First-principles data

Crystal; Symmetry; System; Method; Remark; Result
Ru₄CoNi₃; No. 44; -; PET-OMat-S (machine-learned potential); -; volume 12.4 Å³ per atom
LaLuGa2O6; R32; -; HSE06; -; calculated band gap 5.53 eV
MnPd₁₂Sb₃; No. 123; neutral vacant Sb site (Va_Sb) (site 2 of 2), 32-atom supercell, referenced to the pure elements; mBEEF; doubtful: it includes the strain energy of another functional's geometry; defect formation energy 2.67 eV
IrPtGe₂; No. 11; neutral vacant Ge site (Va_Ge) (6-fold site), periodic cell with 32 atoms; r2SCAN+SOC; -; density of states within about 0.4 eV of the Fermi level 0.321 states/eV per atom
SnGe8C; R3m; -; PBEsol; -; lowest optical phonon at the zone centre (negative if imaginary) 38.73 cm⁻¹
FeCo₇; No. 187; -; HISS; -; net moment 1.97 μB per atom
Sc6As2S; C2/m; -; PBEsol; without LO-TO splitting; top optical phonon 392 cm⁻¹
NbS₂Br₂; -; Te substituting for Br (Te_Br) in a sheet, 1 out of 12; PBEsol; -; substitution energy 1.99 eV
wurtzite AlAs; -; (11-20)-oriented surface, slab thickness = 6.0 Å; r2SCAN; -; surface energy 0.84 J/m²
VIr₂Al₈; No. 71; (001)-oriented surface, slab thickness = 5.5 Å; HISS+SOC; -; density of states within about 0.2 eV of the Fermi level 0.437 states/eV per atom
Zr₃Ta₂AlC₂; No. 156; -; r2SCAN; -; density of states within about 0.4 eV of the Fermi level 0.593 states/eV per atom
Ti₄NbGa₃; No. 140; (101)-oriented surface, slab thickness = 11.2 Å; PBEsol; -; "density of states within about 0.2 eV of the Fermi level 1.148 states/eV per atom; spin polarisation near the Fermi level -5.66 %; largest spin moment on one atom 0.587 μB"
Y₂IrNi; No. 225; -; LDA; -; "density of states within about 0.2 eV of the Fermi level 0.566 states/eV per atom; mean Fermi velocity 5.827 10⁵ m/s"
CaSc4Se5; C2/m; Hf substituting for Sc (site 1 of 2), 1 in 12; PBEsol; -; substitution energy 1.60 eV
Ti₅NbC₂N₄; No. 156; neutral vacant Ti site (Va_Ti) (site 5 of 5), 48-atom supercell, referenced to the pure elements; SG4; doubtful: it includes the strain energy of another functional's geometry; defect formation energy 6.59 eV
TiNbVSn; No. 216; -; SevenNet-l3i5 (machine-learned potential); -; bulk modulus 139 GPa
MoReSe₄; No. 8; -; r2SCAN+D3(BJ); -; volume 20.3 Å³ per atom
Ba₂MgP₂; No. 72; S substituting for P (S_P), 1 out of 12; r2SCAN; -; "lattice constant a 7.046 Å; lattice constant b 13.10 Å; lattice constant c 6.467 Å; mean distance from the doped site to its 2 nearest neighbours 2.619 Å; change in volume per atom -0.785 %"
pyrochlore In₂Ge₂O₇; -; S substituting for O (S_O) (2-fold site), 1 out of 28; PBEsol; -; substitution energy 3.73 eV
SnPb₂P₂Se₆; No. 143; -; r2SCAN; -; "transverse speed of sound in a polycrystal 1.425 km/s; elastic Debye temperature 155.9 K"
Pt9AgCu2; P4/mmm; neutral Ag-on-Pt antisite (site 4 of 4), 48-atom cell, from the pure elements; optPBE-vdW; doubtful: it includes the strain energy of another functional's geometry; defect formation energy 0.39 eV
YAl₃O₆; No. 15; -; MACE-MPA-0+D3(BJ) (machine-learned potential); -; volume 10.8 Å³ per atom
Ru₃Ir; No. 59; -; MS-B86bl; -; volume 13.6 Å³ per atom
NaSbSeS; No. 10; -; r2SCAN; -; median energy of the optical transitions 3.676 eV